We ran r²SCAN on PdAl (P213) and found that its real permittivity ε′ at 633 nm is -3.6 and its absorptive part ε2 of the complex permittivity for 633 nm light is 17.
We ran r²SCAN on MnPtPaO6 (C2/c) and found that its me* at 12° from [10−1] is 0.84 m0, its me* at 18° from [101] is 2.4 m0 and its conduction-band effective mass along b is 4.0 m0.
When LaNiBi2 (P4/nmm) is calculated with r2SCAN+rVV10, the ρ_calc is 9.88 g/cc.
When La5IrAg2 (Pbam) is calculated with r²SCAN, the reflectance at a wavelength of 450 nm is 38 %, the reflectance at a wavelength of 550 nm is 57 %, the reflectance at a wavelength of 633 nm is 63 % and the reflectance at a wavelength of 650 nm is 64 %.
When VPd9Au2 (P4/mmm) is calculated with r²SCAN, the largest magnetic moment from the spin density integrated over an atomic sphere is 1.41 μ_B.
We ran r²SCAN on ordered Na0.25Li0.75MgF3 (Im-3) and found that its density of states effective mass for electrons is 0.60 m0, its effective DOS Nc (T = 300 K) is 1.2e+19 per cm³, its E_CB2 − E_CB1 is 3.60 eV, its mh* is 9.8 m0, its hole density-of-states effective mass is 16 m0 and its hole effective density of states (Nv) at 300 K is 1.6e+21 per cm³.
We ran r²SCAN on HfZr3N (Cm) and found that its absorptive part of the interband relative permittivity at 3 eV is 12 and its absorptive part of the interband relative permittivity at 5 eV is 7.2.
We ran r2SCAN+rVV10 on CHKN4O (P2_1/c) and found that its ΔHf is -0.45 eV atom⁻¹.
We ran r²SCAN on FeNi2InC (P4/mmm) and found that its atomic volume is 11.6 Å^3/atom.
When vanadium(V) oxide (Cmcm) is calculated with r2SCAN+rVV10, the mean atoms-in-molecules (AIM) charge on V is 2.29 e and the mean atoms-in-molecules (AIM) charge on O is -0.92 e.
When Zn2Ga5Al2 (Ima2) is calculated with r²SCAN, the 3d-projected electron count per Zn site in the occupied bands is 9.9, the occupied Zn 3d band center relative to the Fermi level is -7.74 eV, the 4s-projected electron count per Ga site in the occupied bands is 1.2, the occupied Ga 4s band center relative to the Fermi level is -5.94 eV, the 4p-projected electron count per Ga site in the occupied bands is 2.2 and the occupied Ga 4p band center relative to the Fermi level is -3.84 eV.
We ran r²SCAN on MnNi2Ir (P4/mmm) and found that its real permittivity ε′ at 633 nm is -1.6 and its absorptive part ε2 of the complex permittivity for 633 nm light is 31.